Simulation summary

| Crystal | Space group | System | Functional | Density of states within about 0.4 eV of the Fermi level [states/eV per atom] |
|---|---|---|---|---|
| beta-quicksilver | I4/mmm, No. 139 | v_{Hg}⁰, supercell size: 32 atoms | vdW-DF2 | 0.193 |